DFT results

Formula	Case	Method	Remark	Result
the reaction SiI2* → SiI* + I* on Si-terminated TiSi(210) (axes b < c < a)	-	optB88-vdW//rev-vdW-DF2	the same calculation in rev-vdW-DF2 missed its lab check; the top lies below the separated reactants or products	energy of the transition state relative to the gas-phase reactant -2.84 eV
reaction HF* → F* + H* on Al-terminated θ-CuAl2(001) precovered with 10.9 F per nm²	1.46 nm² cell	rev-vdW-DF2	this method missed its lab check on clean surfaces' barriers; the layer has a lower arrangement that the search missed; the barrier may be too high, as the path starts above the reactants' lowest state; the surface itself rearranges; counts from the reactant's rearranged layer; the top may be too high, as its layer is in a higher form than the reactant's; the search may have missed a lower arrangement of the layer; may include a further rebuilding of the surface; any barrier to entering the layer is left out; the saddle is mainly another motion than the bond's breaking	energy of the transition state relative to the gas-phase reactant 0.04 eV
the reaction Al(C2H5)3* → Al(C2H5)2* + C2H5* on Al/Ni-terminated NiAl(110) precovered with 4.3 CO per nm²	0.94 nm² cell	r2SCAN+rVV10//rev-vdW-DF2	the same calculation in rev-vdW-DF2 missed its lab check on clean surfaces' barriers	energy of the transition state relative to the gas-phase reactant -1.26 eV; energy of the transition state less that on the clean surface, both relative to the gas -0.08 eV
MoOCl4* → MoOCl3* + Cl* on Mo(110) precovered with 10.7 Si/nm²	1.12 nm² cell	r2SCAN+rVV10//rev-vdW-DF2	the same calculation in rev-vdW-DF2 missed its lab check on clean surfaces' barriers	energy of the transition state relative to the gas-phase reactant -3.14 eV
elementary step C2H2* → CHC* + H* at the Si/Ti-terminated (0001) surface of Ti5Si3	-	RPBE//rev-vdW-DF2	the program warned about an electronic state; the barrier may be too low, as DFT didn't follow the whole path	energy of the transition state relative to the gas-phase reactant -2.37 eV
elementary step AlH2F* → AlHF* + H* at the Al/Ir-terminated (110) surface of IrAl	-	r2SCAN+rVV10//rev-vdW-DF2	the same calculation in rev-vdW-DF2 missed its lab check	energy of the transition state relative to the gas-phase reactant -4.02 eV
dissociation of adsorbed SiCl2 into adsorbed SiCl and Cl on CO-precovered Rh(111) (7.9 CO per nm²)	1.01 nm² cell	rev-vdW-DF2	this method missed its lab check on clean surfaces' barriers; any barrier to entering the layer is left out	energy of the transition state relative to the gas-phase reactant -2.44 eV
Cl atom transfer from adsorbed SiCl3F to the Si-terminated CoSi2(111) surface, leaving SiCl2F*	-	RPBE//rev-vdW-DF2	-	energy of the transition state relative to the gas-phase reactant 1.56 eV